Q: What does r2SCAN ΔSCF give for the metal atom (of those within 4 Å) whose 1s level changes most at interstitial H (charge +1) in amorphous indium-gallium oxide (1:5 In:Ga) (remark: not checked against measurements; a learned potential made the glass; some sites include a lasting rearrangement of the glass)?
A: The 1-sigma scatter of the Ga 2p core-electron binding energy shift (ΔCEBE) across 7 sites where the atom concerned is gallium is 0.29 eV.

Task: estimate the PBEsol + defect scattering theory result for a Cl substitutional on Al in titanium trialuminide (I4/mmm, No. 139) (the 2b Al site, D022 structure) (remark: not checked against measurements).
Answer: Tr(Δρ0)/(3c) (c → 0) 17.4 μΩ cm per at.%

Q: What does r2SCAN+rVV10//rev-vdW-DF2 give for the reaction Al(hfac)* → Al* + hfac* on Rh(111) (hfac: hexafluoroacetylacetonate) (remark: the same calculation in rev-vdW-DF2 missed its lab check; the slab's lower magnetic state isn't used)?
A: The activation energy (Ea) relative to the adsorbed reactant state is 1.60 eV.

Q: What does PBEsol on HSE06 geometries give for a vacancy of Ge in zinc-blende SiGe (F-43m) (an ordered alloy, charge -1, spin 1/2, about Cs symmetry, nucleus: Ge with 4 Si at 2.40 to 2.47 Å, 5.62 Å from the atom with the most spin) (remark: a lower, rearranged state exists; the state is in doubt; the ground state is unsure)?
A: The integrated spin magnetization in the atom's Voronoi volume is 0.050 electrons.

Q: What does B2GP-PLYP-D3(BJ)//ωB97X-D3(BJ) give for gaseous In(C5Me5)Me2 (name: dimethyl(pentamethylcyclopentadienyl)indium) (remark: not checked against measurements)?
A: The vertical ionization energy is 7.03 eV, the adiabatic ionization energy is 6.57 eV, the EA_ad (rearranged anion structure) is 0.46 eV and the anion VDE (rearranged anion structure) is 1.30 eV.

Task: estimate the ωB97M(2)//PBE0-D3(BJ) result for the gas-phase reaction AlH2(NEtMe) → AlH(NEtMe) + H (remark: not checked against measurements).
Answer: DH_298 (bond dissociation enthalpy) 361.4 kJ mol⁻¹

Task: estimate the r2SCAN + spin-orbit coupling + a Boltzmann size-effect model result for Heusler LuCu2In (Fm-3m, No. 225) (averaged over orientations, single crystal with fully diffuse surfaces) (remark: not checked against measurements; its bulk resistivity comes from a calculation that missed its lab check).
Answer: 295 K resistivity of a 5 nm-thick film 28.1 μΩ-cm, 295 K resistivity of a 10 nm-thick film 21.3 μΩ-cm, 295 K resistivity of a 20 nm-thick film 17.6 μΩ-cm and 295 K resistivity of a 50 nm-thick film 15.5 μΩ-cm

Task: estimate the rev-vdW-DF2 result for Mo(N(CH3)2)4 adsorbed on Mo(110) precovered with 9.1 NH per nm² (1.75 nm² cell) (remark: this method missed its lab check on clean surfaces; the layer rearranges into a higher form than its reference, and a lower one may exist; an adsorbed state may be short-lived).
Answer: change in adsorption energy relative to the clean surface (positive = weaker binding) 2.74 eV